Simulation summary

crystal & space group & system & experimental value & theory & result \\
\hline
ordered TiSi₀.₅Ge₀.₅ & Pmn2₁ & (100) face, 9.2-Å-thick slab & - & r2SCAN & surface energy γ 1.74 J/m^2 \\
CuPt-ordered InGaAs2 & R3m & - & Ga0.5In0.5As (alloy, F-43m): band gap = 0.81 eV & HSE06 & calculated smallest valence-to-conduction band gap at the same k-point 0.443 eV \\